DFT results

## CrTi4TaO12 (Cmmm)
HSE06 results
maximum local magnetic moment: 2.45 μB
μ0M: 0.00 T
magnetic energy difference ΔE = E_other − EFM (lowest-energy other order): -2 meV per magnetic atom